Computed values

## hexagonal ordered Mg0.5Zn0.5 in #187, ε_biax = +0.75% in the (0001) plane
PET-MAD-S 1.6 (machine-learned potential) results
min. optical phonon freq. at Γ (imag. as negative): 140.6 cm-1

## rhombohedral HgZnSeTe in #160
Stillinger-Weber (force field) results
min. optical phonon freq. at Γ (imag. as negative): 57.67 cm-1

## anti-CdCl2-type Cs2O in R-3m, -1.2% biaxial strain in the (0001) plane
LDA results
min. optical phonon freq. at Γ (imag. as negative): 54.59 cm-1

## AlS, 2D form, same cell size and shape as GaS
MACE-MPA-0 (machine-learned potential) results
min. optical phonon freq. at Γ (imag. as negative): 76.60 cm-1

## orthorhombic ordered W0.5Mo0.5Se3 in #38
PET-MAD-S 1.6 (machine-learned potential) results
remark: doubtful: it relaxed to a cell whose proportions differ from the given one's by over 8%
min. optical phonon freq. at Γ (imag. as negative): -33.55 cm-1

## orthorhombic ZrGeO4 in #65
PBE results
min. optical phonon freq. at Γ (imag. as negative): 131.9 cm-1

## low quartz (SiO2), under an applied pressure of 20 GPa
PBE results
min. optical phonon freq. at Γ (imag. as negative): 166.5 cm-1

## gamma-GaSe in R3m, +1% biaxial strain in the (0001) plane
PBE+D3(BJ) results
min. optical phonon freq. at Γ (imag. as negative): 55.13 cm-1

## fluorite-type CoSi2 in #225
GFN1-xTB (tight binding) results
min. optical phonon freq. at Γ (imag. as negative): 309.0 cm-1

## PbSiAs2 in R3m
LDA results
min. optical phonon freq. at Γ (imag. as negative): 45.14 cm-1

## monoclinic TaVMoO8 in #8
PET-OMat-S (machine-learned potential) results
min. optical phonon freq. at Γ (imag. as negative): -208.3 cm-1

## rhombohedral LaNaO2 in #166, same cell size and shape as LaCuO2
PET-OMAD-S (machine-learned potential) results
min. optical phonon freq. at Γ (imag. as negative): -175.0 cm-1

## cubic Cr4N in #215
PET-OMat-S (machine-learned potential) results
min. optical phonon freq. at Γ (imag. as negative): -48.95 cm-1

## Na2Bi2O3Se in Imm2
MACE-MPA-0 (machine-learned potential) results
min. optical phonon freq. at Γ (imag. as negative): -223.8 cm-1

## rhombohedral ordered InP0.4As0.6 in #160
PET-OMat-S (machine-learned potential) results
min. optical phonon freq. at Γ (imag. as negative): 33.28 cm-1

## tetragonal SrFe2SnO6 in #123
MACE-MPA-0 (machine-learned potential) results
min. optical phonon freq. at Γ (imag. as negative): -171.4 cm-1